Computed values

compound, space group, case, theory, result
monoclinic CrWF6, C2/m, transition: Curie, "r2SCAN+U fit to orders, Monte Carlo", TC (energy-mapping method) 82 K
CaRhIn2, Cmcm, -, r2SCAN meta-GGA, ρ 6.97 g/cm3; E_compound − E_competing phases -34 meV atom⁻¹; density of states at the Fermi level 0.44 per eV per atom
orthorhombic VPdSi, Pnma, -, r2SCAN meta-GGA, G 86 GPa; Young modulus 219 GPa
tetragonal ZrCdAl2, P4/mmm, -, r2SCAN meta-GGA, magnetic moment per atom 0.00 μB per atom
trigonal Cr11WO18, P3, -, r2SCAN+U, ρ 5.83 g/cm3; E_compound − E_competing phases 34 meV atom⁻¹
trigonal Mg2ScAlSe5, P-3m1, -, HSE06 hybrid DFT, "computed smallest direct band-gap energy Eg,dir 1.30 eV"
rhombohedral Ir6PtB3, R3m, -, GGA-PBEsol, mean atomic volume 12.0 Å^3/atom
tetragonal Li4BN2I, I41/amd, -, r2SCAN meta-GGA, B0 30 GPa
ScRhGa, Pnma, -, r2SCAN meta-GGA, magnetic moment per atom 0.00 μB per atom
hexagonal Lu7Ag6F27, P-6, -, HSE06 hybrid DFT, computed bandgap energy 4.57 eV
monoclinic IrOF4, C2/c, -, HSE06+D3, magnetic moment per atom 0.00 μB per atom
Na2CuF4, Cmce, -, "a learned potential, which relaxed it where DFT didn't", volume after relaxation with a machine-learning potential only 12.30 Å^3/atom; energy of formation from structural optimisation using only a machine-learning force field -2.255 eV per atom; energy above the convex hull after relaxation with a machine-learned potential alone 271 meV atom⁻¹
hexagonal KCaP, P63/mmc, -, r2SCAN meta-GGA, magnetic moment per atom 0.00 μB per atom
rhombohedral Ac2NiMnO6, R-3, transition: Curie, r2SCAN+U fit to orders, Curie–Weiss temperature ΘCW from exchange parameters fitted to magnetic orderings 438 K; magnon bandwidth W from a fit to the energies of magnetic configurations 245 meV; Dsw (energy-mapping method) 191 meV Å²
trigonal LuMg3, P3m1, -, r2SCAN meta-GGA, ΔEf -0.03 eV per atom
monoclinic MnRuBr5, C2/m, -, r2SCAN+U+rVV10, mean atomic volume 26.9 Å^3/atom